Computed values

| Compound | Symmetry | Case | Theory | Remark | Result |
|---|---|---|---|---|---|
| hexagonal Ba4Ta2O9 | P63/m | Se_O center (4-fold site), 1 of 18 replaced | HSE06 hybrid DFT | - | unit-cell edge length a 6.104 Å; length of lattice vector c 16.79 Å; average distance from the impurity site to its closest neighbour 2.602 Å; lattice volume change on a per-atom basis 2.989 % |
| tetragonal PtS | - | C_S center, 1 of 16 replaced | r2SCAN meta-GGA | - | unit-cell edge length a 3.436 Å; length of lattice vector c 6.168 Å; average nearest-neighbor distance at the 4-coordinate dopant site 2.042 Å; lattice volume change on a per-atom basis -2.470 % |
| La3Ni7Cu2 | C2/m | - | r2SCAN meta-GGA | - | unit-cell edge length a 8.786 Å; unit-cell parameter b 5.077 Å; length of lattice vector c 8.749 Å |
| triclinic IrAu5 | P-1 | - | GGA-PBEsol | doubtful: the k-mesh, or the interpolation on it, may be too coarse | unit-cell edge length a 2.801 Å |